Calculated properties

- Ti10Si7 [P-31m, trigonal]: r²SCAN Ti-3d N(EF) per eV per Ti atom 0.69, Si-3p N(EF) per eV per Si atom 0.069
- CoRuAlSi [Pmmm, orthorhombic]: r²SCAN small-sphere absorption in water over the 400–700 nm range 13 μm²/μm³, small-sphere absorption in water over the 700–1350 nm range 6.0 μm²/μm³
- YMo6Te8 [R-3, rhombohedral]: r2SCAN+rVV10 Y-4d N(EF) per eV per Y atom 0.32, Mo-4d N(EF) per eV per Mo atom 0.77, Te-5s N(EF) per eV per Te atom 0.015, Te-5p N(EF) per eV per Te atom 0.36
- LiYPtSn [F-43m, cubic]: r²SCAN formation energy per atom -0.99 eV per atom